EAM (force field) run on Fe3Pt2Ni3 (P-4m2) finished: minimum optical phonon frequency ω_min at the Γ point (imaginary modes negative) = 92.85 cm⁻¹
r2SCAN meta-GGA run on cubic Laves phase LaIr2 finished: density of electronic states g(E) within roughly 0.2 eV on either side of the Fermi level = 0.498 states/eV per atom, G_VRH = 68.32 GPa, E_VRH = 182.8 GPa, elastic constant C11 = 258.7 GPa, elastic constant C12 = 152.9 GPa, elastic constant C44 = 81.05 GPa